Calculated properties

Calculations on cubic Al3Sc in #221 (L1₂ structure, uniaxial-stress compression along [111]) with r2SCAN (remark: not checked against measurements; approximate; only a few wavevectors were tested) yield a true stress at the onset of the first instability (soft phonon mode) of 35.8 GPa and a compressive strain (L0 − L)/L0 at the first loss of stability of 13.9 %.

Calculations on cubic Ag in #225 (under uniaxial tension along [111], all other stress components relaxed) with r2SCAN (remark: not checked against measurements; approximate; only a few wavevectors were tested) yield an ideal strength (true stress, limited by elastic instability) of 8.72 GPa and a tensile ε_eng at instability onset of 9.3 %.